Computed values

[r²SCAN] CsCl-type EuS: plasma energy ħω_p = 1.17 eV, RMS Fermi velocity = 2.28 ×10⁵ m/s, λ × ρ0 = 92.4 ×10⁻¹⁶ Ω m², current spin polarisation P = 100 %
[r²SCAN] Sc-Co-Ag compound Sc₈Co₂Ag in Imm2: plasma energy ħω_p = 1.49 eV, RMS Fermi velocity = 1.74 ×10⁵ m/s, λ × ρ0 = 41.3 ×10⁻¹⁶ Ω m², lowest Drude plasma frequency = 0.86 eV, maximum Drude plasma frequency = 2.23 eV, resistivity × MFP along the best axis = 19.4 ×10⁻¹⁶ Ω m²